C₁₀H₁₂N₂ (Cc, no. 9) by r2SCAN+rVV10 shifted to the HSE06 gap -> refractive index at long wavelengths 1.77, electronic permittivity 3.14, refractive index at 589 nm 1.82, birefringence at long wavelengths 0.171, birefringence at 589 nm 0.195, Abbe number 21